Calculated properties

r2SCAN+rVV10 run on Pd(111) (clean surface), surface Pd atom (bonded to 9 Pd, and to O of the adsorbate; level with the adsorbate-free surface's top heavy atom) beside intact adsorbed hexafluoroacetylacetone (enol), surface concentration Γ = 0.95 nm⁻² finished: minimum Pd–Pd bond length = 2.70 Å, length of the longest palladium–palladium bond = 2.88 Å, substrate–adsorbate bond distance d(Pd–O) = 2.15 Å